Simulation summary

BaTiO3 (C222_1, No. 20); GGA-PBEsol; lattice parameter a: 5.709 Å; length of lattice vector b: 9.850 Å; unit-cell parameter c: 13.90 Å; crystal density: 5.944 g cm⁻³; average nearest-neighbor distance ⟨dNN⟩: 2.084 Å; shortest bond length from Ba to its first coordination sphere: 2.769 Å [observed: BaTiO3 (perovskite, P4mm): density 6 g/cm³ (approximate)]
NaCl-type InP; GGA-PBE (remark: doubtful); average Fermi velocity: 7.098 10⁵ m/s
CuAg7O4 (R-3m, No. 166), -2% biaxial strain in the (10-10) plane; BLYP+D3(BJ) (remark: doubtful: the gap is so narrow that the bands may be crossed or inverted); theoretical lowest direct band-gap energy E_dir: 0.087 eV
Hf2SnGeO8 (Immm); GGA-PBE; V/N: 12 Å³ per atom
GeBiInS4 (I-4m2, No. 119); LDA; E_form: -0.4 eV per atom
BiInSe3, free-standing 2D crystal, +3.6% uniaxial strain in its plane, at right angles to a shortest lattice vector, other dimensions held; GGA-PBE; elastic strain energy: 7.247 meV per atom; uniaxial stress (tension positive): 2.191 N/m
CoAg (Pm-3m, No. 221); GGA-PBE (remark: doubtful); average Fermi velocity: 2.738 10⁵ m/s
IrFe (R-3m, No. 166); LDA; crystal density: 16.64 g cm⁻³; average nearest-neighbor distance ⟨dNN⟩: 2.571 Å; lattice parameter a: 2.623 Å; unit-cell parameter c: 12.46 Å; average Fe-site bond length (12 nearest neighbors): 2.597 Å
BiInSe2Te, free-standing 2D crystal; GGA-PBEsol; average nearest-neighbor distance ⟨dNN⟩: 2.808 Å; out-of-plane distance between the outermost atoms: 7.113 Å; lattice parameter a: 4.084 Å; length of lattice vector b: 7.129 Å; average In-site bond length (6 nearest neighbors): 2.912 Å
Cs2MnSe2 (Ibam, No. 72); GGA-PBEsol; magnetization M: 1.0 μ_B/atom
CaZnCl4, free-standing 2D crystal; HSE06@PBE; theoretical lowest direct band-gap energy E_dir: 5.681 eV
BAlAsSb (P3m1, No. 156); GGA-PBE; mh* (harmonic average over directions): 0.231 mₑ; shear modulus (VRH average): 53.23 GPa; Hill Young's modulus EH: 129.8 GPa; stiffness matrix element C11: 155.6 GPa; stiffness matrix element C12: 39.29 GPa